Crystal	Symmetry	Case	Functional	Result
Na4Li4HfTiO8	No. 2	-	HSE03	calculated direct gap E_g,dir 4.229 eV
Pb2MgZnS4	No. 6	-	r²SCAN	calculated direct gap E_g,dir 2.477 eV
FeSeO	No. 14	-	HSE	calculated direct gap E_g,dir 3.043 eV
Sr2Sc2O5	No. 123	-	DD-r²SCANH	calculated direct gap E_g,dir 4.518 eV
rhombohedral Al4C3	R-3m	+3.6% shear strain between [1-100] and [11-20]	HSE	calculated direct gap E_g,dir 2.801 eV; hole effective mass (harmonic mean over directions) 0.683 m_0; E(ε) − E(0) 5.263 meV atom⁻¹; tangential stress 4.105 GPa
Sr2LaTaO6	No. 12	ε_biax = -1% in the (001) plane	HSE	calculated direct gap E_g,dir 5.426 eV; E(ε) − E(0) 1.880 meV atom⁻¹; mean in-plane normal stress in the tension-positive convention -1.825 GPa
Cd5HgSSe5	No. 156	-	HLE17	calculated direct gap E_g,dir 1.097 eV
C6H8Cl2N2Pd	No. 13	-	BEEF-vdW	calculated direct gap E_g,dir 1.371 eV